Calculated properties

* short-circuited capacitor of tetragonal P4mm BaTiO3(001) with TiC(001) electrodes, 17 cation planes thick, ending in BaO, rock-salt TiC strained to fit the film, abrupt single-domain model: r²SCAN+rVV10 (remark: not checked against measurements) lower principal value of the electrode's lattice-mismatch strain when fitted to the film (positive if stretched) -8.2 %, electrode ε1 (higher principal value, matched to film, tensile +) -8.2 %
* nitrogen-on-oxygen substitutional defect in amorphous indium-gallium-zinc oxide (In:Ga:Zn molar ratio of 5:1:3), O site originally coordinated by two Zn (1.91, 1.98 Å) and two In (2.16, 2.23 Å), Fermi level at the CBM, relative to ½N2 and ½O2: HSE (remark: a learned potential made the glass; not checked against measurements, and a related check on crystals missed; a single hole may be bound too weakly; one site in one model) formation energy in charge state 0 4.93 eV
* non-crystalline In–Ga–Zn oxide with [In]:[Ga]:[Zn] = 2:1:3, O atom (bonded to 2 In and 2 Zn; 2.38 Å from the defect) at an O vacancy (charge 0; the missing O was bonded to 2 In and 2 Zn; nearest metals Zn at 1.6 Å, In at 1.7 Å, In at 2.4 Å, Zn at 2.4 Å and Zn at 3.7 Å): HSE06 on r²SCAN geometries (remark: such values missed their lab check; a learned potential made the glass) ¹⁷O quadrupolar coupling constant C_Q 2.59 MHz
* transfer of the cyclo-CH2CHCHCHCHCH ligand from the Ir adatom of Ir(cyclo-CH2CHCHCHCHCH)* to the Ir(211) surface: optB88-vdW//rev-vdW-DF2 (remark: the same calculation in rev-vdW-DF2 missed its lab check; a lower path, on which other bonds change too, may exist) ETS − EIS, with the adsorbed reactant as initial state 0.94 eV
* stack of pseudomorphic Ge on Si0.25Ge0.75(001), interface no. 2: r²SCAN (remark: the same calculation in HSE06 missed its lab check) valence band offset (VBM of Ge less that of Si0.25Ge0.75) 0.22 eV
* pristine TiN (100) facet, C atom (bonded to H and 2 C; one of 3 alike) of intact adsorbed benzaldehyde, surface concentration Γ = 0.86 nm⁻²: r²SCAN+rVV10 d(C–H) 1.09 Å, smallest bonded C–C distance 1.37 Å, largest bonded C–C distance 1.43 Å, height above the topmost non-hydrogen atom of the adsorbate-free surface 2.7 Å
* gaseous SiH3Me, name: methylsilane: ωB97M-V//ωB97X-D3(BJ) ΔE_relax (cation, neutral geometry → cation geometry) -1.16 eV
* neutral Nb atom interacting with a neutral Cd atom in vacuum, lowest-energy state found, classical scattering from the repulsive branch, as a function of c.m. collision energy: scalar-relativistic r²SCAN (remark: not checked against measurements) transport cross section at 100 eV 5.07 Å², transport cross section at 300 eV 3.19 Å², transport cross section at 1000 eV 1.82 Å², transport cross section at 3000 eV 0.983 Å²
* neutral V atom interacting with a neutral Mn atom in vacuum, different orbitals for different spins, lowest state found: scalar-relativistic MP2 (remark: less sure, as one determinant describes the pair poorly; unlike r2SCAN's) net unpaired electron count at an internuclear distance of 1.4 Å 2
* amorphous In-Ga mixed oxide with a molar In-to-Ga ratio of 3:1, In atom (bonded to 6 O; 3.85 Å from the defect) at interstitial H (charge -1; as a hydroxyl; nearest metals In at 2.6 Å, In at 2.6 Å, In at 3.2 Å, Ga at 3.2 Å and In at 3.3 Å): LAK on r²SCAN geometries (remark: such values missed their lab check, which had only other elements; a learned potential made the glass; it may ionize in a larger cell; metals trap two of the electrons, and in HSE06 such forms are almost never as stable as charge +1) quadrupole coupling constant C_Q of ¹¹⁵In -115 MHz
* Zn in place of one Rh atom in the top plane of the Rh(110) surface: BEEF-vdW on rescaled rev-vdW-DF2 geometries (remark: the same calculation in rev-vdW-DF2 missed its lab check on pure metals) Zn-for-Rh substitution energy vs. solid zinc and rhodium -1.31 eV, segregation energy ΔE_seg referenced to a like site 5.2 Å beneath the surface (negative values favour this site) -0.74 eV
* interstitial O in a non-crystalline In-Ga-Zn mixed oxide (In:Ga:Zn = 3:1:2 by moles of metal), site of a peroxide dumbbell at defect charge 0, one O lying 2.16 Å from Zn and 2.21 and 2.40 Å from two In, its partner 2.12 and 2.25 Å from two In: DD-PBE0 (remark: a learned potential made the glass; not checked against measurements, and a related check on crystals missed; a single hole may be bound too weakly; one site in one model; includes a lasting rearrangement of the glass) transition level ε(0/1−) measured down from the CBM 0.82 eV, transition level ε(1−/2−) measured down from the CBM 1.62 eV, transition level ε(0/1−) measured from the VBM 2.20 eV, transition level ε(1−/2−) measured from the VBM 1.39 eV
* a-SiBCN containing 8 at.% H (Si28B24N54C8H10 cell), one CH4 molecule, site: one cell's bottleneck, ring: 4 Si, 3 B, 7 N, center to nearest atom of undisturbed glass: 1.54 Å, shortest contact: H–B 1.56 Å: PBE0-D3(BJ) on r²SCAN+rVV10 geometries (remark: not checked against measurements; the glass is a bond-switching model; for the intact gas, which may also react with the glass; counted from a lower form of the glass) migration barrier from the lowest-energy site to the highest saddle point on the most favorable path through the glass 4.81 eV
* gaseous GeMe(SiH3)⁺, doublet, cation of: methyl(silyl)germanium: ωB97X-D3(BJ) ZPE 1.636 eV
* 4H-SiC (P6_3mc, hexagonal), Mn_Si defect, 4H polytype, charge -1, spin 2, on the quasi-cubic site of Si, about Cs symmetry, nucleus: Si with 4 C at 1.83 to 1.90 Å, 3.09 Å from the atom with the most spin, mean of 2 alike, the lower in isotropic coupling's size of 2 such: PBEsol on HSE06 geometries site spin magnetisation (Voronoi-cell integration) 0.025 electrons
* W(110)/a-Al2O3/W(110) stack with 6.2 extra O atoms per nm², mean line of the regular O atoms 3 to 5.5 Å from the metal in the amorphous Al2O3 in a stack: r²SCAN ΔSCF (remark: one small model of the interface; the stack has a lower, rebuilt form; the oxide's binding energies are probably too high) O 1s XPS peak position in binding energy (EF = 0, calibrated to one measured peak) 532.08 eV
* gaseous TaHCl3, name: trichlorohydridotantalum: ωB97X-D3(BJ) Ta partial atomic charge (Hirshfeld) 0.52 e, H partial atomic charge (Hirshfeld) -0.12 e, minimum Hirshfeld charge on a single Cl atom -0.16 e, most positive stockholder (Hirshfeld) charge of any Cl atom -0.12 e, net Hirshfeld spin population at the Ta site 0.83, net Hirshfeld spin population at the H site 0.02
* gas-phase ion-pair formation e⁻ + SiCpF → SiF⁺ + Cp⁻ + e⁻: ωB97M-V//ωB97X-D3(BJ) (remark: not checked against measurements) thermodynamic threshold energy at 0 K 8.73 eV
* Si(100) (2×1) reconstructed surface with every dimer atom capped by one H, reaction Si-H* + SiH3(NSi2H6) → Si-NSi2H6* + SiH4, supercell area of 1.18 nm²: ωB97M-V//r²SCAN+rVV10 (remark: not checked against measurements) reaction energy from the separated reactants to the adsorbed products -0.47 eV, overall energy change of reaction from isolated reactants to isolated products -0.26 eV, by-product desorption energy 0.21 eV
* clean (0001) surface of ruthenium, reaction Si(OH)(OtBu)3 → Si(OtBu)3* + OH* (Si(OH)(OtBu)3 = tris(tert-butoxy)(hydroxy)silane), supercell area of 1.01 nm²: rev-vdW-DF2//r²SCAN+rVV10 (remark: r2SCAN+rVV10 missed its lab check on barriers; a lower path may exist; crowded by its periodic images) activation energy from the adsorbed state 0.95 eV, ΔETS (vs. separated reactants) -0.44 eV
* gaseous Ge(SiH3)4, name: tetrakis(silyl)germane: binary-encounter-Bethe (BEB) theory on Hartree-Fock orbitals with an ωB97M-V threshold (remark: not checked against measurements) 70 eV total electron ionisation (EI) cross-section 21.4 Å², 100 eV total electron ionisation (EI) cross-section 19.6 Å², 200 eV total electron ionisation (EI) cross-section 14.3 Å², 500 eV total electron ionisation (EI) cross-section 7.81 Å², 1000 eV total electron ionisation (EI) cross-section 4.60 Å²
* BiPtSe (P213), r2SCAN structure: LAK ρ₀ × λ, isotropic constant electron mean free path 21.9 ×10⁻¹⁶ Ω m²
* non-crystalline In–Ga–Zn oxide with [In]:[Ga]:[Zn] = 5:1:6, O atom (bonded to 1 In and 3 Zn; 2.53 Å from the defect) at an O vacancy (charge +2; the missing O was bonded to 1 In and 3 Zn; nearest metals Zn at 2.0 Å, In at 2.3 Å, Zn at 2.4 Å, Zn at 2.5 Å and In at 3.6 Å): HSE06 on r²SCAN geometries (remark: such values missed their lab check; a learned potential made the glass) ¹⁷O quadrupolar coupling constant C_Q 4.10 MHz
* m-HfO2, Ba_Hf defect, spin state with total moment 1 μB for defect charge +1 and 0 μB for defect charge 0: r²SCAN (remark: the host also self-traps holes; from an extrapolated curve; such barriers missed their lab check, and real ones can be far lower) height of the crossing point above the initial-state minimum in the configuration coordinate diagram, hole capture at q = 0 0.13 eV, Eb (Marcus), hole capture, q = 0 0.17 eV